Calculated properties

Fe5Ge in P-3m1 / r2SCAN / calculated bandgap: 0.00 eV
orthorhombic AgLi₃Sr₃ in Imm2, orthorhombic / r2SCAN / magnetization M: 0.00 μ_B/atom